{"compound": "CaLiSb", "space_group": "I4/mmm, #139", "method": "WC", "lowest optical phonon frequency at Γ (imaginary shown as negative) [cm^-1]": 66.40}
{"compound": "Zr₂Sn", "space_group": "Cmmm, #65", "method": "hybrid DFT (HSE06)", "lowest optical phonon frequency at Γ (imaginary shown as negative) [cm^-1]": 96.61}
{"compound": "ZnGaSn", "space_group": "Fmmm, #69", "method": "DFT (PBEsol)", "lowest optical phonon frequency at Γ (imaginary shown as negative) [cm^-1]": 20.47}
{"compound": "Ga₃NAs₂", "space_group": "P3m1, #156", "method": "HSEsol", "lowest optical phonon frequency at Γ (imaginary shown as negative) [cm^-1]": 56.93}
{"compound": "chalcopyrite AgInSe₂", "method": "hybrid DFT (HSE06)", "lowest optical phonon frequency at Γ (imaginary shown as negative) [cm^-1]": 30.84}
{"compound": "Pd₄CuGaP", "space_group": "P4/mmm, #123", "method": "PET-OMat-S (machine-learned potential)", "lowest optical phonon frequency at Γ (imaginary shown as negative) [cm^-1]": 77.33}
{"compound": "Nb4AsP3", "space_group": "Pmm2", "system": "-4.5% biaxial strain in the (001) plane, other dimensions held", "method": "DFT (PBEsol)", "lowest optical phonon frequency at Γ (imaginary shown as negative) [cm^-1]": 81.22}
{"compound": "CuZnGaSe₃", "space_group": "Cm, #8", "method": "PET-OMat-S+D3(BJ) (machine-learned potential)", "lowest optical phonon frequency at Γ (imaginary shown as negative) [cm^-1]": 51.89}
{"compound": "Cs₂K₂ZnBi₂", "space_group": "R-3m, #166", "method": "SevenNet-0 (machine-learned potential)", "lowest optical phonon frequency at Γ (imaginary shown as negative) [cm^-1]": 21.69}
{"compound": "Sr2CrNbO6", "space_group": "C2/m", "system": "at 6 GPa", "method": "HSE12", "remark": "not the ground state", "lowest optical phonon frequency at Γ (imaginary shown as negative) [cm^-1]": 39.36}
{"compound": "TiMo₇", "space_group": "P4/mmm, #123", "system": "(001) biaxial strain, ε∥ = -3%, ε⊥ = 0", "method": "EAM (force field)", "lowest optical phonon frequency at Γ (imaginary shown as negative) [cm^-1]": 159.3}
{"compound": "CaZnO₂", "space_group": "Cmcm, #63", "method": "DFT (r2SCAN)", "lowest optical phonon frequency at Γ (imaginary shown as negative) [cm^-1]": -55.57, "one-third of the trace of the high-frequency dielectric tensor": 3.906, "n_avg (long-wavelength limit, mean over directions)": 1.976}